Computed values

HSE gives a Si vacancy near the SiO2 interface on both polar faces of 4H-SiC (model 4) (SiC side of interface 2 between C-face 4H-SiC(000-1) and SiO2, depth 1.3 Å, site with bonds to 4 C) (remark: one site in one model; a metastable level; the defect moves or rebonds away from this site; includes a wider rearrangement of the stack; its rebonding leaves an atom further out short of a bond; this method missed its lab check) a transition level above valence band of 4H-SiC (0/-1) of 2.37 eV, a transition level below conduction band of 4H-SiC (0/-1) of 0.76 eV, a transition level above valence band of amorphous SiO2 (0/-1) of 4.87 eV and a transition level below conduction band of amorphous SiO2 (0/-1) of 2.60 eV.
r²SCAN predicts that interstitial H near the interface of Al2O3 on 4H-SiC(0001) (3.8 Å into the amorphous Al2O3 from interface 2, the C face, (000-1), of 4H-SiC against Al2O3, bonded to 2 O at charge +1, bonded to 1 O at charge -1) (remark: one site in one model; includes a wider rearrangement of the stack; involves a charge that breaks a bond of the interface's own; the H stays a proton, with its electrons on the stack's own atoms; the same calculation in HSE06 missed its lab check) has a transition level above valence band of 4H-SiC (+1/-1) of 0.47 eV.